DFT results

- Ge7Si5 [Pm]: MS-PBEl formation energy 0.02 eV per atom
- KCoNiF₆ [Imma, no. 74]: PBE+U volume 15.0 Å³ per atom
- SrVF₆ [Fm3̄m, no. 225], lattice fixed to that of SrMoF₆: r2SCAN+SOC density of states within about 0.2 eV of the Fermi level 1.008 states/eV per atom, largest spin moment on one atom 1.004 μB, largest orbital moment on one atom, in size 0.125 μB
- CsMg₄SbP₂ [P4/mmm, no. 123]: DFT-r2SCAN shear modulus (Hill average) 17.13 GPa, Young's modulus (Hill average) 42.89 GPa, elastic constant C11 80.81 GPa, elastic constant C12 11.98 GPa, elastic constant C13 10.82 GPa
- InAuAs2 [C2/m]: DFT-r2SCAN shortest distance from As to its first shell of neighbours 2.479 Å, longest distance from As to its first shell of neighbours 2.538 Å
- Si₂C₃ [Imm2, no. 44], at 2 gigapascals: r2SCAN-L density of states within about 0.2 eV of the Fermi level 0.135 states/eV per atom
- Sc2Si4O11 [P-1], at 6 GPa: DD-RSH-CAM calculated band gap 8.30 eV
- Ni₅LiP [P4/mmm, no. 123], under uniaxial strain of +4.5% in the [110] direction, other dimensions fixed: DFT (LDA) net magnetic moment 0.00 μB per atom